BaCu2S2 (I4/mmm) by r2SCAN+rVV10 => net spin moment 0.0 μB per atom
CaIrN (P4/mmm) by r2SCAN+rVV10 => net spin moment 0.0 μB per atom